Relaxed structures from a DFT study of MgZnO2 (Pmc21) with Al on 12.5% of the Mg sites (2.6×10²¹ cm⁻³); ordered alloy, periodic array of neutral dopants, at the undoped r2SCAN lattice

They can include metastable forms, forms that only their symmetry keeps from distorting, and reference structures, such as a clean host or a free molecule. Many lattices were held, and may come from another functional.

A doped cell (1 Al, 7 Mg, 16 O and 8 Zn atoms), relaxed in r2SCAN on the undoped crystal's lattice:
32
Lattice="0 -5.614 5.1527 0 5.614 5.1527 -6.5291 0 -5.1527" pbc="T T T"
O -4.912 -1.859 -1.995
Zn -4.923 -1.858 -0.004
Mg -3.256 0.943 0
Zn -4.877 3.747 -0.013
O -5.034 -3.844 0.528
O -1.495 1.77 0.528
O -3.279 -0.931 0.603
O -4.892 1.869 0.6
Zn -4.91 -3.753 2.594
Zn -1.648 -3.739 2.586
Mg -3.26 -0.962 2.575
Mg 0 -0.94 2.566
Zn -4.881 1.875 2.586
Zn -1.619 1.861 2.594
Mg -3.269 4.652 2.575
O -3.272 -4.7 3.176
O -4.897 -1.868 3.153
O -1.617 -1.859 3.158
O -3.257 0.914 3.176
O 0 0.912 3.191
O -1.632 3.746 3.153
Al 0 -4.67 5.138
Zn -1.606 -1.858 5.149
Zn -1.652 3.747 5.14
Mg -3.273 0.943 5.152
Mg 0 0.966 5.152
O 0 4.856 5.712
O -3.25 -0.931 5.756
O 0 -0.895 5.791
O -1.638 1.869 5.753
Mg 0 -0.956 7.751
O 0 0.907 8.497
